First-principles data

Sn2Ge3SeTe4 (R3m) was studied in PBEsol (remark: without LO-TO splitting), where its highest Γ-point phonon frequency equals 167 cm-1.